Computed values

At the r2SCAN+rVV10 level, SnCu2SrSe4 [I222] shows a mean Bader atomic volume of strontium of 20.1 Å^3, a mean Bader atomic volume of copper of 16.5 Å^3, a mean Bader atomic volume of tin of 19.2 Å^3 and a mean Bader atomic volume of selenium of 31.7 Å^3. At the r2SCAN+U level, Np3Fr4Si4O17 [C2/m] shows a mean Bader atomic volume of francium of 39.0 Å^3, a mean Bader atomic volume of neptunium of 15.9 Å^3, a mean Bader atomic volume of silicon of 2.8 Å^3 and a mean Bader atomic volume of oxygen of 16.9 Å^3. At the DFT-r2SCAN level, ordered Hf0.8Zr0.2C [I4/m] shows a mean Bader atomic volume of hafnium of 11.2 Å^3, a mean Bader atomic volume of zirconium of 11.2 Å^3 and a mean Bader atomic volume of carbon of 14.0 Å^3. According to DFT-r2SCAN, Cs2NaSbF6 [R-3m] has a mean Bader atomic volume of cesium of 35.3 Å^3, a mean Bader atomic volume of sodium of 8.0 Å^3, a mean Bader atomic volume of antimony of 14.9 Å^3 and a mean Bader atomic volume of fluorine of 17.1 Å^3. At the r2SCAN+rVV10 level, Sn2AgLaSe4 [P2/m] shows a mean Bader atomic volume of silver of 21.3 Å^3, a mean Bader atomic volume of lanthanum of 22.0 Å^3, a mean Bader atomic volume of tin of 23.5 Å^3 and a mean Bader atomic volume of selenium of 30.9 Å^3. According to DFT-r2SCAN, MoW2B [Cmcm] has a mean Bader atomic volume of tungsten of 14.7 Å^3, a mean Bader atomic volume of molybdenum of 14.2 Å^3 and a mean Bader atomic volume of boron of 9.4 Å^3. At the r2SCAN+rVV10 level, Sn2SbTe [R-3m] shows a mean Bader atomic volume of tin of 25.4 Å^3, a mean Bader atomic volume of antimony of 32.4 Å^3 and a mean Bader atomic volume of tellurium of 35.6 Å^3. According to DFT-r2SCAN, Sc2Pt2Ag [P4/mbm] has a mean Bader atomic volume of scandium of 10.4 Å^3, a mean Bader atomic volume of platinum of 25.0 Å^3 and a mean Bader atomic volume of silver of 21.7 Å^3. According to DFT-r2SCAN, GaTcLi2H6 [Cm] has a mean Bader atomic volume of lithium of 3.8 Å^3, a mean Bader atomic volume of technetium of 17.0 Å^3, a mean Bader atomic volume of gallium of 22.8 Å^3 and a mean Bader atomic volume of hydrogen of 9.9 Å^3. At the r2SCAN+rVV10 level, AlLiP2Se6 [C2] shows a mean Bader atomic volume of lithium of 3.8 Å^3, a mean Bader atomic volume of aluminum of 5.8 Å^3, a mean Bader atomic volume of phosphorus of 14.7 Å^3 and a mean Bader atomic volume of selenium of 31.9 Å^3. At the DFT-r2SCAN level, Nb3Li2Cl9 [C2/m] shows a mean Bader atomic volume of lithium of 4.1 Å^3, a mean Bader atomic volume of niobium of 13.8 Å^3 and a mean Bader atomic volume of chlorine of 29.3 Å^3. At the DFT-r2SCAN level, RuRb3F6 [P-1] shows a mean Bader atomic volume of rubidium of 26.2 Å^3, a mean Bader atomic volume of ruthenium of 12.3 Å^3 and a mean Bader atomic volume of fluorine of 16.1 Å^3. At the DFT-r2SCAN level, AlAg2Pd2Sr [Cmmm] shows a mean Bader atomic volume of strontium of 18.3 Å^3, a mean Bader atomic volume of palladium of 23.5 Å^3, a mean Bader atomic volume of silver of 20.4 Å^3 and a mean Bader atomic volume of aluminum of 10.6 Å^3. According to DFT-r2SCAN, Cu2NiY [R3m] has a mean Bader atomic volume of yttrium of 16.0 Å^3, a mean Bader atomic volume of nickel of 16.9 Å^3 and a mean Bader atomic volume of copper of 16.2 Å^3. At the DFT-r2SCAN level, Sn3AgLa5 [P63/mcm] shows a mean Bader atomic volume of lanthanum of 26.2 Å^3, a mean Bader atomic volume of silver of 28.4 Å^3 and a mean Bader atomic volume of tin of 42.4 Å^3. According to DFT-r2SCAN, ordered Sr0.5Ca0.5RuO4 [P-3m1] has a mean Bader atomic volume of strontium of 17.8 Å^3, a mean Bader atomic volume of calcium of 12.5 Å^3, a mean Bader atomic volume of ruthenium of 12.7 Å^3 and a mean Bader atomic volume of oxygen of 17.9 Å^3. According to DFT-r2SCAN, ordered W0.1875Mo0.8125 [Amm2] has a mean Bader atomic volume of tungsten of 16.8 Å^3 and a mean Bader atomic volume of molybdenum of 15.4 Å^3. At the DFT-r2SCAN level, VNi6 [R-3m] shows a mean Bader atomic volume of vanadium of 9.0 Å^3 and a mean Bader atomic volume of nickel of 11.0 Å^3. At the DFT-r2SCAN level, Ga3PdCa2 [Cm] shows a mean Bader atomic volume of calcium of 14.1 Å^3, a mean Bader atomic volume of palladium of 26.4 Å^3 and a mean Bader atomic volume of gallium of 23.2 Å^3. At the DFT-r2SCAN level, Al2Zn3Sr3 [Cmcm] shows a mean Bader atomic volume of strontium of 21.7 Å^3, a mean Bader atomic volume of zinc of 30.9 Å^3 and a mean Bader atomic volume of aluminum of 25.1 Å^3. At the DFT-r2SCAN level, TaK2Te3O12 [R-3m] shows a mean Bader atomic volume of potassium of 23.8 Å^3, a mean Bader atomic volume of tantalum of 9.0 Å^3, a mean Bader atomic volume of tellurium of 9.0 Å^3 and a mean Bader atomic volume of oxygen of 15.6 Å^3. According to DFT-r2SCAN, Y2PmLi3S6 [C2/m] has a mean Bader atomic volume of lithium of 4.0 Å^3, a mean Bader atomic volume of promethium of 17.8 Å^3, a mean Bader atomic volume of yttrium of 14.2 Å^3 and a mean Bader atomic volume of sulfur of 32.1 Å^3. At the DFT-r2SCAN level, ScMgZr2 [Pmm2] shows a mean Bader atomic volume of scandium of 16.3 Å^3, a mean Bader atomic volume of magnesium of 12.5 Å^3 and a mean Bader atomic volume of zirconium of 32.4 Å^3. At the r2SCAN+rVV10 level, C30H30CoF6N6O2 [P-1] shows a mean Bader atomic volume of nitrogen of 12.5 Å^3, a mean Bader atomic volume of hydrogen of 6.5 Å^3, a mean Bader atomic volume of cobalt of 9.2 Å^3, a mean Bader atomic volume of carbon of 9.5 Å^3, a mean Bader atomic volume of oxygen of 14.0 Å^3 and a mean Bader atomic volume of fluorine of 15.4 Å^3.